Task: estimate the DFT-r2SCAN result for C14 Laves phase LuRu2.
Answer: formation energy -0.39 eV/atom

Task: estimate the DFT-r2SCAN result for orthorhombic MgInO2 (space group Pmmn, No. 59).
Answer: formation energy -2.22 eV/atom

Q: What does DFT-r2SCAN give for tetragonal Ni9Ge (space group P4/mmm, No. 123)?
A: The formation energy is -0.09 eV/atom.

Task: estimate the rev-vdW-DF2 result for Na2Sn2Se3 (space group C2/c).
Answer: formation energy -0.70 eV/atom

Q: What does DFT-r2SCAN give for trigonal CoPdZrO6 (space group P312, No. 149)?
A: The formation energy is -1.68 eV/atom.

Q: What does DFT-r2SCAN give for hexagonal Ti2RuO (space group P63/mmc, No. 194)?
A: The formation energy is -1.52 eV/atom.

Task: estimate the r2SCAN+U result for Au2Ti2O5 (space group C2/m) (no spin).
Answer: formation energy -2.17 eV/atom

Q: What does DFT-r2SCAN give for monoclinic Ag3PdGaO4 (space group P21/m, No. 11)?
A: The formation energy is -0.79 eV/atom.

Task: estimate the r2SCAN+rVV10 result for 2H-Ge0.5Si0.5.
Answer: formation energy 0.03 eV/atom

Task: estimate the DFT-r2SCAN result for tetragonal Pt9Si (space group P4/nmm, No. 129).
Answer: formation energy -0.21 eV/atom

Task: estimate the r2SCAN+rVV10 result for YBi2SbTe6 (space group Pm).
Answer: formation energy -0.57 eV/atom

Q: What does r2SCAN+rVV10 give for LaBiPdS5 (space group P21)?
A: The formation energy is -1.02 eV/atom.